Mg2ZnO3 (space group P-3m1), (11-20) surface, 7.5 Å film / DFT-PBEsol / surface energy γ 2.06 J m-2